Q: What does r2SCAN give for In2PSb (#160)?
A: The volume is 30.3 Å³ per atom.